Computed values

formula	symmetry	case	functional	remark	formation energy [eV atom⁻¹]
NbNi<sub>2</sub>Pt<sub>3</sub>Al<sub>2</sub>	No. 156	-	MS2	doubtful: it includes the strain energy of another functional's geometry	-0.6
Fe<sub>3</sub>Pt	No. 10	-	HSE06	doubtful: it includes the strain energy of another functional's geometry	-0.3
MoRh<sub>2</sub>	No. 139	-	MACE-MPA-0 (machine-learned potential)	-	-0.2
PtZrVTe<sub>6</sub>	No. 8	-	BEEF-vdW	doubtful: it includes the strain energy of another functional's geometry	-0.5
PbGe<sub>4</sub>S<sub>3</sub>Te<sub>2</sub>	No. 107	-	r2SCAN	-	-0.2
Mo2V2STe7	P3m1	-	r2SCAN+D3(BJ)	doubtful: it includes the strain energy of another functional's geometry	-0.4
A15 Nb<sub>3</sub>Ir	-	-	HSE06	-	-0.6
TiPd<sub>5</sub>Si	No. 123	-	r2SCAN+D3(BJ)-ATM	-	-0.7
Sr<sub>2</sub>NiAuAl<sub>4</sub>	No. 38	-	PBEsol	-	-0.5
Ni<sub>2</sub>CoCuSn<sub>4</sub>	No. 164	-	HSE06	-	-0.1
osmium tetraphosphide	No. 20	-	MACE-MPA-0 (machine-learned potential)	-	-0.4
PtPd<sub>2</sub>In	No. 123	-	rMS-RPBEl	-	-0.4
Ta2Co2SiGe	Pm	-	AM05	doubtful: it includes the strain energy of another functional's geometry	-0.2
La<sub>2</sub>AlTe	No. 166	-	LDA	doubtful: it includes the strain energy of another functional's geometry	-0.8
Cu<sub>4</sub>Ge<sub>2</sub>Se<sub>3</sub>S<sub>3</sub>	No. 6	-	HSE06	doubtful: it includes the strain energy of another functional's geometry	-0.1
Sr<sub>3</sub>MnO	No. 221	-	vdW-DF2	-	-1.0
Sc3PBi2	P-3m1	-	vdW-DF	doubtful: it includes the strain energy of another functional's geometry	-0.9
SnGe3C6	I-4m2	-	HSE06	doubtful: it includes the strain energy of another functional's geometry	0.9
NiPdSi	P4/nmm	-	SevenNet-0 (machine-learned potential)	-	-0.7
Nb<sub>2</sub>SnMoSe<sub>8</sub>	No. 25	-	r2SCAN+D3(BJ)	-	-0.6
RuIrNi<sub>2</sub>Al<sub>4</sub>	No. 25	-	BLYP	-	-0.8
Pb<sub>3</sub>Nb<sub>2</sub>O<sub>8</sub>	No. 166	-	LDA	doubtful: it includes the strain energy of another functional's geometry	-2.2
Ni<sub>6</sub>CuCo	No. 123	-	MACE-MPA-0 (machine-learned potential)	-	0.0
Cs<sub>2</sub>CrClBr<sub>5</sub>	No. 107	ferromagnetic	PBEsol	-	-1.4
MgYNO	No. 29	-	SevenNet-0 (machine-learned potential)	-	-2.1
bismuth orthotantalate	No. 115	-	r2SCAN	-	-2.2
MoCo	No. 62	-	optB88-vdW	doubtful: it includes the strain energy of another functional's geometry	0.1
ordered GeS<sub>0.25</sub>Se<sub>0.75</sub>	No. 65	-	PBEsol	-	-0.3
La<sub>2</sub>Rh<sub>3</sub>Zn	No. 166	-	PET-MAD-S 1.6 (machine-learned potential)	-	-0.7
CsLiGeF<sub>6</sub>	No. 149	-	HSE06	-	-2.9
Ba<sub>3</sub>Te<sub>2</sub>O<sub>9</sub>	No. 166	-	HSE06	-	-2.0
YScO3	Pmn21	-	TPSS	doubtful: it includes the strain energy of another functional's geometry	-3.5